{"compound": "WNb2VO8", "space_group": "Pm", "method": "r2SCAN", "N(E) within ~0.4 eV of EF [states/eV per atom]": 0.377, "spin polarisation near the Fermi level [%]": 30.60, "highest spin moment of any atom [μ_B]": 1.421}
{"compound": "TiMo3S4Se4", "space_group": "Pmm2", "system": "+3% biaxial strain in the (010) plane", "method": "GFN1-xTB (tight binding)", "remark": "doubtful: it relaxed to a cell whose proportions differ from the given one's by over 8%", "N(E) within ~0.4 eV of EF [states/eV per atom]": 0.419, "ΔE vs. the undeformed cell [meV/atom]": 6.062, "half-trace of the in-plane stress tensor (compression negative) [GPa]": 4.167}
{"compound": "monoclinic Hf3TiN4", "space_group": "#11", "system": "biaxially strained by -1.2% in the (100) plane", "method": "PBE", "N(E) within ~0.4 eV of EF [states/eV per atom]": 0.320}
{"compound": "β-copper(II) selenide", "method": "PBE", "N(E) within ~0.4 eV of EF [states/eV per atom]": 0.379, "structural energy difference relative to the P63/mmc form [meV/atom]": -6.37}
{"compound": "orthorhombic HfMoCo2Si2", "space_group": "#26", "method": "WC", "N(E) within ~0.4 eV of EF [states/eV per atom]": 0.584}
{"compound": "monoclinic Zr4RuPt3Si4", "space_group": "#6", "system": "+1% strain applied along the [010] axis", "method": "PBE", "N(E) within ~0.4 eV of EF [states/eV per atom]": 0.521, "ΔE vs. the undeformed cell [meV/atom]": 1.012, "axial stress under uniaxial loading (tensile positive) [GPa]": 1.890}
{"compound": "hexagonal Sn3As4", "space_group": "#176", "method": "rev-vdW-DF2", "N(E) within ~0.4 eV of EF [states/eV per atom]": 0.314}
{"compound": "MnPt5Ni6", "space_group": "P4/mmm", "method": "r2SCAN", "N(E) within ~0.4 eV of EF [states/eV per atom]": 0.941, "spin polarisation near the Fermi level [%]": -54.11, "highest spin moment of any atom [μ_B]": 3.759}
{"compound": "hexagonal CuHgS2", "space_group": "#187", "method": "r2SCAN+D3(BJ)", "N(E) within ~0.4 eV of EF [states/eV per atom]": 0.249}
{"compound": "WSnSe4", "space_group": "Pmn21", "method": "LDA", "N(E) within ~0.4 eV of EF [states/eV per atom]": 0.417}
{"compound": "orthorhombic TaNb2Ru9", "space_group": "#65", "system": "biaxially strained by -0.8% in the (100) plane", "method": "r2SCAN", "N(E) within ~0.4 eV of EF [states/eV per atom]": 1.064, "ΔE vs. the undeformed cell [meV/atom]": 3.608, "half-trace of the in-plane stress tensor (compression negative) [GPa]": -4.647}
{"compound": "trigonal Ga2AlN2As", "space_group": "#156", "method": "PBE+D3(BJ)", "N(E) within ~0.4 eV of EF [states/eV per atom]": 0.152}
{"compound": "monoclinic Hf2Ru5N7", "space_group": "#12", "method": "r2SCAN", "N(E) within ~0.4 eV of EF [states/eV per atom]": 0.380}
{"compound": "trigonal WVSe4", "space_group": "#164", "method": "PBE+D3(BJ)", "N(E) within ~0.4 eV of EF [states/eV per atom]": 0.277, "spin polarisation near the Fermi level [%]": -19.14, "highest spin moment of any atom [μ_B]": 0.845}
{"compound": "monoclinic Re2WMoTe8", "space_group": "#6", "system": "6 GPa", "method": "optB88-vdW", "N(E) within ~0.4 eV of EF [states/eV per atom]": 0.404}
{"compound": "hexagonal HfCrN2", "space_group": "#174", "system": "in the unit cell of HfMoN2", "method": "TPSS", "N(E) within ~0.4 eV of EF [states/eV per atom]": 0.519}
{"compound": "Ga2NAs", "space_group": "Cm", "system": "+1% biaxial strain in the (001) plane", "method": "r2SCAN", "N(E) within ~0.4 eV of EF [states/eV per atom]": 0.052, "ΔE vs. the undeformed cell [meV/atom]": 1.860, "half-trace of the in-plane stress tensor (compression negative) [GPa]": 1.850}
{"compound": "trigonal HfSTe", "space_group": "#156", "method": "PBE", "N(E) within ~0.4 eV of EF [states/eV per atom]": 0.219}
{"compound": "As4SeO", "space_group": "Pc", "system": "at 1 GPa", "method": "LDA", "N(E) within ~0.4 eV of EF [states/eV per atom]": 0.311}
{"compound": "monoclinic Co2Ni3Si10", "space_group": "#12", "system": "biaxially strained by -2% in the (001) plane", "method": "LDA", "N(E) within ~0.4 eV of EF [states/eV per atom]": 0.180}
{"compound": "hexagonal Hf5ZrN6", "space_group": "#189", "method": "r2SCAN+SOC", "N(E) within ~0.4 eV of EF [states/eV per atom]": 0.246}
{"compound": "PdCrO2", "space_group": "C2/m", "system": "-1.5% uniaxial strain along [010]", "method": "PBE", "remark": "doubtful: the average over energy may be far from the value at the Fermi level itself, and can even change the other way", "N(E) within ~0.4 eV of EF [states/eV per atom]": 0.337}
{"compound": "monoclinic TaW3S8", "space_group": "#8", "system": "biaxially strained by +1% in the (100) plane", "method": "PBE+D3(BJ)", "remark": "doubtful", "N(E) within ~0.4 eV of EF [states/eV per atom]": 0.223}
{"compound": "monoclinic tungsten dioxide", "space_group": "#14", "method": "revPBE", "N(E) within ~0.4 eV of EF [states/eV per atom]": 0.230}
{"compound": "monoclinic TaMoPt4Si6", "space_group": "#6", "method": "LDA", "N(E) within ~0.4 eV of EF [states/eV per atom]": 0.235}
{"compound": "Y-123 (YBa2Cu3O7)", "system": "biaxially strained by -1.5% in the (010) plane", "method": "LDA", "N(E) within ~0.4 eV of EF [states/eV per atom]": 0.351}
{"compound": "orthorhombic WCoSi", "space_group": "#38", "system": "-0.8% strain applied along the [010] axis", "method": "rSCAN", "N(E) within ~0.4 eV of EF [states/eV per atom]": 0.546}
{"compound": "CuS2", "space_group": "Pa-3", "system": "started as Pbca", "method": "LDA", "N(E) within ~0.4 eV of EF [states/eV per atom]": 0.473}
{"compound": "trigonal VW7N8", "space_group": "#156", "method": "PW91", "N(E) within ~0.4 eV of EF [states/eV per atom]": 0.423}
{"compound": "trigonal In2AlP3", "space_group": "#164", "system": "P3m1 site ordering, fraction of unlike pairs = 17%", "method": "LAK", "N(E) within ~0.4 eV of EF [states/eV per atom]": 0.327}
{"compound": "orthorhombic TaV3O8", "space_group": "#65", "method": "PBE", "remark": "doubtful: the average over energy may be far from the value at the Fermi level itself, and can even change the other way", "N(E) within ~0.4 eV of EF [states/eV per atom]": 0.408, "spin polarisation near the Fermi level [%]": 96.77}
{"compound": "K3W4O12", "space_group": "Im-3m", "system": "+2% uniaxial strain along [001]", "method": "PBEsol", "N(E) within ~0.4 eV of EF [states/eV per atom]": 0.177, "ΔE vs. the undeformed cell [meV/atom]": 7.163, "axial stress under uniaxial loading (tensile positive) [GPa]": 9.041}